DFT results

T-phase (P42/nmc) Hf0.5Zr0.5O2 (101) film with 6 layers of metal ions and vacuum on both sides, indexed on a 3.6 × 3.6 × 5.2 Å cell, Hf and Zr in alternate planes, bare, doped with 2 N for O and 1 O vacancy per 45 Å² cell, dopants in the middle layers; r2SCAN on r2SCAN+rVV10 geometries (remark: not checked against measurements; the doped film is only metastable); energy to dissolve nitrogen, consuming NH3 and producing H2O 2.923 eV per N; magnitude of the doping-induced change in the vacuum-level step 0.51 eV